First-principles data

Compound & Case & Theory & Remark & Result \\
\hline
a shorted capacitor of polar (Pca21) ZrO2 (111) between Ru(0001) electrodes & 6 cation planes thick, hcp Ru strained to fit the film, abrupt single-domain model, polarization counted from cubic fluorite, with 1/2 F added for each outermost cation at its top interface, polarized toward the top interface, at the interface that the polarization points toward & r2SCAN+rVV10 & not checked against measurements; the film became distorted at an interface; the film reconstructed here & N_contacts/A for Zr(film)–Ru(electrode) 24.1 per nm²; minimum Zr(film)–Ru(electrode) interatomic distance d_min 3.15 Å; interatomic distance averaged over Zr(film)···Ru(electrode) contacts 3.52 Å \\
short-circuited RuAl(110)/Hf0.5Zr0.5O2(001)/RuAl(110) capacitor with a ferroelectric Pca2_1 film & 8 cation planes thick, ordered alloy, CsCl-type RuAl strained to fit the film, abrupt single-domain model, polarization counted from cubic fluorite, with 1 O added for each outermost cation at its top interface, polarized away from the top interface, at the interface that the polarization points toward & r2SCAN+rVV10 & not checked against measurements; an electrode reconstructed; the film reconstructed here & N_contacts/A for Zr(film)–Ru(electrode) 7.6 per nm²; minimum Zr(film)–Ru(electrode) interatomic distance d_min 2.47 Å; interatomic distance averaged over Zr(film)···Ru(electrode) contacts 3.02 Å; N_contacts/A for Hf(film)–Ru(electrode) 7.6 per nm²; minimum Hf(film)–Ru(electrode) interatomic distance d_min 2.58 Å; interatomic distance averaged over Hf(film)···Ru(electrode) contacts 3.12 Å \\